Calculated properties

Task: estimate the r2SCAN result for the (01-12) surface of Ti6N (space group R-3).
Answer: surface energy 2.4 J/m²

Q: What does PBEsol give for Cr7Nb6 (space group R-3m)?
A: The formation energy is 0.0 eV per atom.

Task: estimate the r2SCAN+rVV10 result for the (11-20) surface of Rb6OBr4 (space group R-3c).
Answer: ionization energy 3.4 eV

Q: What does r2SCAN+U give for Rb7Na4CaCe4F24 (space group P1) (remark: the magnetic order is undecided)?
A: The largest atomic moment is 0.96 μB, the magnetisation is 0.08 T and the lead of parallel spins over the best other order is 0.0 meV per magnetic atom.